Within DFT-HSE06, K2TaAlO6 (I4/mmm) is found to have a theoretical band gap of 0.0 eV.
RbPbAs (P63mc) was studied in Hartree-Fock, where its theoretical band gap equals 4.4 eV.
Within DFT-HSE06, HfMnTe4 (P-3m1) is found to have a theoretical band gap of 0.0 eV.
InGaAlTe4 (P-421m) (P-4-ordered, unlike-pair fraction 33%) was studied in DFT-r2SCAN, where its theoretical band gap equals 0.0 eV.